| crystal | symmetry | system | method | remark | result | measured |
|---|---|---|---|---|---|---|
| Pd2In3 | P-3m1 | Sb substituting for In (11-fold site), 1 in 18 | r²SCAN-L | doubtful | electronic density of states near the Fermi level (within about 0.4 eV) 0.309 states/eV per atom | - |
| SrTiF6 | R-3m | (11-20) surface, 10.7 Å film | DFT (r2SCAN) | - | conduction band minimum below the vacuum level 4.99 eV | - |
| Ge$_2$N$_2$O | Cm, No. 8 | Ag on the Ge site (AgGe), 1 in every 12 substituted | DD-RSH-CAM | - | calculated energy gap between occupied and unoccupied states 2.761 eV; total spin magnetic moment of the cell 1 μ_B; largest atomic spin magnetic moment 0.554 μ_B | - |
| Cs$_4$TlCl$_5$ | I4, No. 79 | - | MACE-MPA-0 (machine-learned potential) | without LO-TO splitting | top zone-centre optical mode 120 cm⁻¹ | - |
| VRh$_5$ | - | slab model of the (010) surface, thickness ≈ 11 Å, Ru substituted for the outermost Rh | DFT (PBEsol) | - | average nearest-neighbor distance ⟨d$_{NN}$⟩ 2.573 Å; thickness between the outermost atoms 9.213 Å; substituent–host NN distance in the slab 2.517 Å | - |
| GaAl2P2Sb | I-4m2 | - | DFT (r2SCAN) | - | unit cell dimension a 4.026 Å; c-axis lattice parameter 17.15 Å; ρ$_{calc}$ 3.673 g/cm³; average nearest-neighbor distance ⟨d$_{NN}$⟩ 2.438 Å; min. internuclear distance 2.404 Å | - |
| Hf$_2$ZrTaS$_8$ | C2/m, No. 12 | atomically thin sheet, layer count 2 | r²SCAN+D3(BJ) | - | electronic density of states near the Fermi level (within about 0.2 eV) 0.386 states/eV per atom | - |
| Ge$_2$PtS$_2$Te$_2$ | C2/m, No. 12 | - | PET-OMAD-S+D3(BJ) (machine-learned potential) | doubtful: it relaxed to a cell whose proportions differ from the given one's by over 8% | ΔE$_f$ -0.32 eV atom⁻¹ | - |
| Ca4CdAg3 | Im-3m | - | r²SCAN+SOC | - | electronic density of states near the Fermi level (within about 0.4 eV) 0.669 states/eV per atom | - |
| ZrMoO$_4$ | Cmmm, No. 65 | (100)-oriented surface, 10.0 Å thick film | HISS | - | calculated bandgap 0.00 eV | - |
| In$_2$Al | Fddd, No. 70 | neutral Al on the In site (AlIn) (13-fold site), 36-site supercell, μ_In at the In-rich limit | hybrid DFT (HSE06) | doubtful: it includes the strain energy of another functional's geometry | formation enthalpy 0.04 eV | - |
| VMnFeCo | F$\bar{4}$3m, No. 216 | (110)-oriented surface, 4.0 Å thick film | AM05 | doubtful | work function Φ 4.14 eV | - |
| Cs$_2$LiTlCl$_6$ | Fm$\bar{3}$m, No. 225 | neutral Cl-site vacancy (VCl), 30 atoms per supercell | DFT-LDA | doubtful: the moment doesn't fit the electron count, so bands are partly filled on this k-mesh | total spin magnetic moment of the cell 0.776 μ_B; largest atomic spin magnetic moment 0.249 μ_B | - |
| CsLaSTe | R3m, No. 160 | (11$\bar{2}$0)-oriented surface, 6.7 Å thick film | PET-MAD-S 1.6 (machine-learned potential) | - | γ$_{surf}$ 0.55 J m⁻² | - |
| Cd$_2$SSe | R3m, No. 160 | - | Stillinger-Weber (force field) | - | V/N 26.2 Å^3/atom | - |
| beryllium telluride | F$\bar{4}$3m, No. 216 | Ge on the Te site (GeTe), 1 in every 27 substituted | DFT (PBEsol) | doubtful: the moment doesn't fit the electron count, so bands are partly filled on this k-mesh | total spin magnetic moment of the cell 1.25 μ_B; largest atomic spin magnetic moment 0.233 μ_B | - |
| TiNi2Al | Fm-3m | Fe substituting for Al, 1 in 8 | SevenNet-l3i5 (machine-learned potential) | - | ΔE$_{sub}$ 1.70 eV | - |
| Y$_2$FeZnC | P4/mmm, No. 123 | Cu on the Fe site (CuFe), 1 in every 6 substituted | SevenNet-l3i5 (machine-learned potential) | - | ΔE$_{sub}$ 0.52 eV | - |
| ZrNi$_2$Sn | P6$_3$/mmc, No. 194 | (10$\bar{1}$0)-oriented surface, 11.0 Å thick film | hybrid DFT (HSE06) | - | calculated bandgap 0.00 eV | bulk ZrNi2Sn (Heusler, Fm-3m): band gap 0 eV (a metal, no gap) |
| La$_4$LuScO$_9$ | Cm, No. 8 | Cl on the O site (ClO) (site 1 of 9), 1 in every 18 substituted | DFT (r2SCAN) | doubtful: two programs disagree under PBEsol | ΔE$_{sub}$ 2.40 eV | - |
| CdZn3Se2Te2 | P3m1 | - | DFT (r2SCAN) | - | unit cell dimension a 4.225 Å; c-axis lattice parameter 14.05 Å | - |
| Pd4CuIn | C2/m | - | DFT (r2SCAN) | - | unit cell dimension a 8.887 Å; unit-cell parameter b 3.816 Å; c-axis lattice parameter 5.653 Å; ρ$_{calc}$ 11.04 g/cm³; average nearest-neighbor distance ⟨d$_{NN}$⟩ 2.721 Å; β (conventional cell) 108.7 degrees | - |
| CsNiI$_3$ | P6$_3$/mmc, No. 194 | (10$\bar{1}$0)-oriented surface, 6.8 Å thick film | LDA+U+SOC | not the ground state | conduction band minimum below the vacuum level 3.85 eV | - |
| Ni2ZrGe2 | I4/mmm | (100) surface, 5.7 Å film | DFT (r2SCAN) | - | electronic density of states near the Fermi level (within about 0.2 eV) 0.704 states/eV per atom | - |